At the HISS level, an O vacancy in amorphous Ga-Zn oxide (Ga:Zn = 1:2) (mean over sites) (remark: a learned potential made the glass; not checked against measurements) shows a (2+/0) CTL below the CBM of 0.58 eV, a depth of the ε(+2/0) transition level below the CBM, after any downhill hop at each charge of 0.45 eV and a (+2/0) level depth below E_C, both charge states fixed at one site of 0.76 eV.
According to HSE, hydrogen interstitial (H_i) in a-In-Ga-Zn-O with In:Ga:Zn = 1:4:1 (structure 7, 174 atoms per cell) (remark: a learned potential made the glass; not checked against measurements; the RPA puts such levels lower in energy) has a (+1/-1) transition level below the conduction band minimum (most stable site for each charge state, hydride only for charge -1) of -0.39 eV and a CTL (+1/-1) depth from the CBM, most stable site at each charge of -0.39 eV.
At the HSE level, O-site vacancy in 1:5 In:Ga amorphous oxide (cation atomic ratio) (structure 4, 180 atoms per cell) (remark: a learned potential made the glass; not checked against measurements; the RPA puts such levels lower in energy; corrected for the glass's own relaxation) shows a CTL (+2/0) depth from the CBM, most stable site at each charge of 0.18 eV.
According to DD-PBE0, a +2 charged peroxide defect (self-trapped holes) in amorphous indium gallium zinc oxide (In:Ga:Zn = 1:2:1) (in a few-Å radius around an O site at the VB edge, original nearest neighbors Zn 1.89 Å, Zn 1.92 Å, Zn 1.94 Å) (remark: a learned potential made the glass; not checked against measurements, and a related check on crystals missed; one site in one model; includes a lasting rearrangement of the glass) has a (2+/0) CTL below the CBM of 2.51 eV and a (2+/0) CTL above the VBM of 1.37 eV.
According to HSE06 (relaxed in HSE06), N on O's site in amorphous In-Zn oxide (In:Zn = 2:1) (at an O site originally bonded to In at 2.09 Å, In at 2.09 Å, In at 2.12 Å) (remark: a learned potential made the glass; not checked against measurements, and a related check on crystals missed; one site in one model) has a (1+/0) CTL below the CBM of -0.16 eV and a (1+/0) CTL above the VBM of 2.06 eV.
At the HSE level, the O-site N dopant in a-InGaZnO4 (3 K/ps quench) (O site, originally CN = 3 with r(O–Ga) = 1.89, 1.89, 1.92 Å) (remark: a learned potential made the glass; not checked against measurements, and a related check on crystals missed; a single hole may be bound too weakly; one site in one model; includes a lasting rearrangement of the glass) shows a (1+/0) CTL below the CBM of 0.47 eV, a (0/1−) CTL below the CBM of 1.10 eV, a (1+/0) CTL above the VBM of 2.07 eV and a (0/1−) CTL above the VBM of 1.44 eV.
At the HSE06 (relaxed in HSE06) level, the Cl_O defect in a-In-Zn-O (In/Zn = 1/2) (O position, pre-defect bond distances (Å): 2.02 (Zn), 2.09 (In), 2.13 (In), 2.22 (Zn)) (remark: a learned potential made the glass; not checked against measurements; one site in one model; may include the glass's own relaxation; the ion has left its site, so it's more like an interstitial near a neutral vacancy) shows a (1+/1−) CTL below the CBM of -0.16 eV.
At the HISS level, O_i in a-In-Zn-O (In:Zn = 1:5) (site geometry at q = 0: peroxide, O(1)–Zn 2.05 Å, O(1)–In 2.39 Å, O(2)–Zn 2.03, 2.22 Å) (remark: a learned potential made the glass; not checked against measurements, and a related check on crystals missed; one site in one model) shows a (0/2−) CTL below the CBM of 0.81 eV and a (0/2−) CTL above the VBM of 1.96 eV.
According to HSE, (O2)_i in a-GaZnO (Ga:Zn = 1:1) (void-adjacent site where it sits as triplet O2 in charge state 0, one O not bonded to any metal, the other bonded to Zn at 2.39 Å) (remark: a learned potential made the glass; not checked against measurements, and a related check on crystals missed; one site in one model) has a (0/2−) CTL below the CBM of 1.10 eV, a (0/1−) CTL below the CBM of 0.98 eV and a (1−/2−) CTL below the CBM of 1.21 eV.
According to DD-PBE0, N on O's site in amorphous In-Ga-Zn oxide (In:Ga:Zn = 5:1:6) (mean over sites) (remark: a learned potential made the glass; not checked against measurements, and a related check on crystals missed) has a (1+/1−) CTL below the CBM of 0.82 eV and a (1+/1−) CTL above the VBM of 2.08 eV.
According to HSE, substitutional N at the O site in a-InGaZnO with In:Ga:Zn = 5:1:3 (oxygen position formerly bound to one gallium (1.85 Å) and two zinc atoms (1.94, 1.95 Å)) (remark: a learned potential made the glass; not checked against measurements, and a related check on crystals missed; the RPA puts such levels lower in energy; one site in one model) has a (1+/1−) CTL below the CBM of 0.75 eV.
At the HSE level, O-site vacancy in 3:1 In:Ga amorphous oxide (cation atomic ratio) (structure 6, 180 atoms per cell) (remark: a learned potential made the glass; not checked against measurements; the RPA puts such levels lower in energy) shows a CTL (+2/0) depth from the CBM, most stable site at each charge of -0.35 eV.
According to r²SCAN, the F_O defect in a-Ga-Zn-O (Ga/Zn = 5/1) (O site, originally CN = 3 with r(O–Ga) = 1.83, 1.86, 1.93 Å) (remark: a learned potential made the glass; not checked against measurements; one site in one model; the ion has left its site, so it's more like an interstitial near a neutral vacancy) has a (1+/1−) CTL below the CBM of -0.42 eV.
According to r²SCAN, an interstitial O2 molecule in amorphous In-Ga-Zn oxide (In:Ga:Zn = 2:1:2) (at a site beside a void where it rests at charge 0 as a triplet O2 molecule, with O bonded to Zn at 2.35 Å, and O bonded to In at 2.56 Å) (remark: a learned potential made the glass; not checked against measurements, and a related check on crystals missed; one site in one model) has a (0/2−) CTL below the CBM of 0.32 eV, a (0/1−) CTL below the CBM of 0.39 eV and a (1−/2−) CTL below the CBM of 0.26 eV.
According to HSE, substitutional N at the O site in a-InGaZnO with In:Ga:Zn = 4:1:1 (at the oxygen site with four indium nearest neighbours at 2.12, 2.15, 2.17 and 2.20 Å prior to defect formation) (remark: a learned potential made the glass; not checked against measurements, and a related check on crystals missed; the RPA puts such levels lower in energy; one site in one model) has a (1+/1−) CTL below the CBM of 0.63 eV.
At the HSE06 (relaxed in HSE06) level, a +2 charged peroxide defect (self-trapped holes) in amorphous indium gallium zinc oxide (In:Ga:Zn = 10:1:1) (on atoms within a few angstroms of one oxygen site at the valence band top, originally bonded to zinc at 1.99 Å and indium at 2.00 and 2.05 Å) (remark: a learned potential made the glass; not checked against measurements, and a related check on crystals missed; one site in one model; includes a lasting rearrangement of the glass; a lower form of another sort isn't counted) shows a (2+/1+) CTL below the CBM of 0.96 eV and a (2+/1+) CTL above the VBM of 1.22 eV.
According to HSE, an O vacancy in amorphous In-Ga-Zn oxide (In:Ga:Zn = 2:1:3) (mean over 4 sites with 2 In + 1 Ga + 1 Zn around the O site) (remark: a learned potential made the glass; not checked against measurements; the RPA puts such levels lower in energy; leaves out sites that trap nothing; some of its traps are shallow in r2SCAN, and may ionise in a larger cell) has a (2+/0) CTL below the CBM of -0.47 eV, a depth of the ε(+2/0) transition level below the CBM, after any downhill hop at each charge of -0.62 eV and a (+2/0) level depth below E_C, both charge states fixed at one site of -0.13 eV.
According to HSE, F on O's site in amorphous Ga-Zn oxide (Ga:Zn = 2:1) (at an O site originally bonded to Ga at 1.86 Å, Ga at 1.92 Å, Ga at 2.02 Å) (remark: a learned potential made the glass; not checked against measurements; one site in one model) has a (1+/1−) CTL below the CBM of -0.03 eV.
According to HSE06 (relaxed in HSE06), (O2)_i in a-InZnO (In:Zn = 5:1) (site: beside a void, form at q = 0: triplet O2, metal bonds: none on either O) (remark: a learned potential made the glass; not checked against measurements, and a related check on crystals missed; one site in one model) has a (0/2−) CTL below the CBM of 0.46 eV.
According to HSE, interstitial O in amorphous In-Ga oxide (In:Ga = 2:1) (at a site where it rests at charge 0 as a peroxide ion, with O bonded to Ga at 2.02 Å, Ga at 2.02 Å, In at 2.30 Å, and O bonded to In at 2.20 Å, In at 2.21 Å) (remark: a learned potential made the glass; not checked against measurements, and a related check on crystals missed; the RPA puts such levels lower in energy; one site in one model) has a (0/2−) CTL below the CBM of 0.72 eV.
At the HSE06 (relaxed in HSE06) level, substitutional N at the O site in a-InGaZnO with In:Ga:Zn = 1:1:2 (site: O, original bonds: O–Zn 1.92 Å, O–Zn 1.95 Å, O–In 2.11 Å) (remark: a learned potential made the glass; not checked against measurements, and a related check on crystals missed; the RPA puts such levels lower in energy; one site in one model; includes a lasting rearrangement of the glass) shows a (1+/1−) CTL below the CBM of 0.49 eV.
At the HISS level, the Cl_O defect in a-In-Ga-O (In/Ga = 1/2) (oxygen position formerly bound to one gallium (1.82 Å) and two indium atoms (2.10, 2.21 Å)) (remark: a learned potential made the glass; not checked against measurements; one site in one model; includes a lasting rearrangement of the glass) shows a (1+/1−) CTL below the CBM of -0.29 eV.
According to rev-vdW-DF2, an adatom of Sc on free-standing monolayer h-BN (remark: the electrons may not be bound; the conduction band edge is a weakly bound state; such values missed their lab check) has a (0/1−) CTL below the CBM of -0.04 eV.
At the DD-PBE0 level, a self-trapped-hole peroxide center with net charge +2 in amorphous In-Ga mixed oxide ([In]:[Ga] = 1:1) (on atoms within a few Å of an O site at the top of the valence band, originally bonded to In at 2.00 Å, In at 2.04 Å) (remark: a learned potential made the glass; not checked against measurements, and a related check on crystals missed; a single hole may be bound too weakly; one site in one model; includes a lasting rearrangement of the glass) shows a (2+/1+) CTL below the CBM of 1.67 eV and a (2+/1+) CTL above the VBM of 1.78 eV.